Calculated properties

| Formula | Space group | Case | Method | Ionisation energy [eV] |
|---|---|---|---|---|
| (001) Bi3RuO7 surface | C2221, #20 | Bi2O3 termination above 2 O, from the bulk band edges | r2SCAN | 4.34 |
| (110) Y7ScO12 surface | C2/c, #15 | Y termination above Y2O3, from the bulk band edges | r2SCAN | 4.90 |
| (102) MgHg2CdTe4 surface | I-42m, #121 | MgHg2CdTe4 termination above MgHg2CdTe4, from the bulk band edges | HSE06 | 5.64 |
| (001) BeCdSi2P4 surface | I-4, #82 | half a plane of P termination above CdSi, from the bulk band edges | HSE06 | 6.11 |